First-principles data

At the WC level, MnNi4Si4Ge2 (space group C2) (remark: doubtful: it includes the strain energy of another functional's geometry) shows an energy of mixing ΔE_mix (reference states: MnNi4Ge6 and MnNi4Si6, both in space group I-42m) of 5.791 meV/atom.